First-principles data

Compound; Symmetry; Theory; Result
ScPd7Si2; I4/mmm, No. 139; r²SCAN; "colour CIELAB (L*) 80; colour CIELAB (a*) -1; colour CIELAB (b*) -1; colour CIELAB (C*) 1"
BaScMgBi2; I-4m2, No. 119; r2SCAN+rVV10; volume 32.0 Å³/atom
TlLaSiSe4; P21, No. 4; r2SCAN+rVV10 shifted to the HSE06 gap; "refractive index at 589 nm (at 40° from a) 2.73; refractive index at 589 nm (along b) 2.77; refractive index at 589 nm (at 22° from c) 2.80"
CoPdAs4; P2/m, No. 10; r²SCAN; "electrons per atom (filled shells, As 4p) 3.4; band centre from the Fermi level (filled shells, As 4p) -3.54 eV"
Ca3Fe4Ga4; I-43m; r²SCAN; volume 19.6 Å³/atom
Y3Np2O10; C2/m; r²SCAN; states at Fermi level with spin-orbit coupling 0.19 per eV per atom
U(C2O4)2·2H2O; C2/c, No. 15; r2SCAN+rVV10; "elastic constant (C44) 61.4 GPa; elastic constant (C55) 14.1 GPa; elastic constant (C66) 15.7 GPa; elastic constant (C15) 2.3 GPa; elastic constant (C25) 2.7 GPa; elastic constant (C35) 5.8 GPa"
MnIrP; Pnma, No. 62; r²SCAN; volume 13.7 Å³/atom
YCu6Ga6; Immm; r²SCAN; "permittivity at 633 nm (ε1) -2.9; permittivity at 633 nm (ε2) 26"
C18H14Cl2N2O2; P-1, No. 2; r2SCAN+rVV10; nearest neighbours (C–Cl) 1.73 Å
ScFePd6; Fm-3m; r²SCAN; "reflectance (450 nm) 60 %; reflectance (550 nm) 61 %; reflectance (633 nm) 56 %; reflectance (650 nm) 55 %"
C5H5BrCuIN2; P21/c, No. 14; r2SCAN+rVV10; "electron density of states mass 3.5 m_e; effective density of conduction states at 300 K 1.6e+20 per cm³; distance to the next conduction band 0.00 eV; hole mass 1.8 m_e; hole density of states mass 5.5 m_e; effective density of valence states at 300 K 3.3e+20 per cm³"
Ba5Pd2Bi; I4/mcm, No. 140; r²SCAN; "electrons per atom (filled shells, Ba 5p) 6.0; band centre from the Fermi level (filled shells, Ba 5p) -14.45 eV; electrons per atom (filled shells, Pd 4d) 9.7; band centre from the Fermi level (filled shells, Pd 4d) -2.75 eV; electrons per atom (filled shells, Bi 6s) 1.9; band centre from the Fermi level (filled shells, Bi 6s) -10.58 eV"
K3Sr2MoO6; C2/m, No. 12; r2SCAN+U; "electron density of states mass 7.5 m_e; effective density of conduction states at 300 K 5.2e+20 per cm³; distance to the next conduction band of its spin 0.05 eV; hole density of states mass 24 m_e; effective density of valence states at 300 K 3e+21 per cm³; distance to the next valence band of its spin 1.57 eV"
La2NCl; R-3m; r²SCAN; "mean Bader charge (La) 1.38 e; mean Bader charge (N) -1.87 e; mean Bader charge (Cl) -0.89 e"
RhCu2Al7; P4/mnc, No. 128; r²SCAN; states at the Fermi level 0.23 per eV per atom